Task: estimate the r²SCAN result for Si17.6Al9.5P6.8O66.2 glass (remark: a learned potential made the glass).
Answer: total dielectric constant (electronic + ionic) 4.25

Task: estimate the r2SCAN with HSE06's shift result for Zr21.9Hf15.8O36.1N26.2 glass (remark: a learned potential made the glass).
Answer: calculated Tauc band gap 3.21 eV and refractive index (633 nm) 2.500

Task: estimate the r²SCAN result for Hf19Si8.5Al3.9Mg3.9O64.7 glass (remark: a learned potential made the glass).
Answer: total dielectric constant (electronic + ionic) 12.3

Q: What does r²SCAN give for amorphous Zn67In24Sn9 oxide (remark: a learned potential made the glass)?
A: The total dielectric constant (electronic + ionic) is 16.0.

Q: What does r2SCAN+rVV10 give for Al22.6Ta7.4La7O63 glass (remark: a learned potential made the glass)?
A: The mass density is 5.185 g cm⁻³, the modulus of elasticity is 113 GPa, the average cation coordination is 5.24, the bond length averaged over all bonds is 2.023 Å and the ΔE_form is -3.30 eV/atom.

Task: estimate the r2SCAN with HSE06's shift result for germanium-antimony-selenium glass (29 at.% Ge, 18 at.% Sb and 53 at.% Se) (remark: a learned potential made the glass; this method failed a lab check: Tauc gap, between like materials).
Answer: calculated Tauc band gap 1.13 eV

Task: estimate the r2SCAN with HSE06's shift result for amorphous Hf53Nb33Ti14 oxide (remark: a learned potential made the glass).
Answer: calculated Tauc band gap 4.21 eV and refractive index (633 nm) 2.179

Q: What does r2SCAN+D3 give for germanium-arsenic-tellurium-selenium glass (16 at.% Ge, 6 at.% As, 8.6 at.% Te and 69.4 at.% Se) (remark: a learned potential made the glass)?
A: The calculated electronic gap not counting tail states is 1.56 eV.

Q: What does r²SCAN give for La18.2Si8.5Zr5.9Sc4.5O62.9 glass (remark: a learned potential made the glass)?
A: The total dielectric constant (electronic + ionic) is 19.3.

Q: What does r2SCAN with HSE06's shift give for Si33.9Ca4.2O41.5N20.4 glass (remark: a learned potential made the glass)?
A: The calculated Tauc band gap is 5.45 eV and the refractive index (633 nm) is 1.700.

Task: estimate the r2SCAN+rVV10 result for germanium-antimony-tellurium-selenium glass (25 at.% Ge, 8 at.% Sb, 17 at.% Te and 50 at.% Se) (remark: a learned potential made the glass).
Answer: mass density 4.655 g cm⁻³, modulus of elasticity 18.2 GPa, ⟨CN⟩ 2.62, bond length averaged over all bonds 2.492 Å and ΔE_form -0.142 eV/atom

Q: What does r2SCAN+rVV10 give for Ti27Ba9.5O63.5 glass (remark: a learned potential made the glass)?
A: The mass density is 4.422 g cm⁻³, the modulus of elasticity is 89.3 GPa, the average cation coordination is 6.26, the bond length averaged over all bonds is 2.255 Å and the ΔE_form is -3.37 eV/atom.

Task: estimate the r2SCAN with HSE06's shift result for amorphous Si33As9Te58 (remark: a learned potential made the glass).
Answer: refractive index (1550 nm) 3.056

Q: What does r²SCAN give for In30.8Hf7.7O61.5 glass (remark: a learned potential made the glass)?
A: The total dielectric constant (electronic + ionic) is 17.2.

Task: estimate the r²SCAN result for Si34.7Al2.6O41.4N21.3 glass (remark: a learned potential made the glass).
Answer: total dielectric constant (electronic + ionic) 5.49

Q: What does r2SCAN with HSE06's shift give for amorphous As46Ge14S40 (remark: a learned potential made the glass)?
A: The refractive index (1550 nm) is 2.779.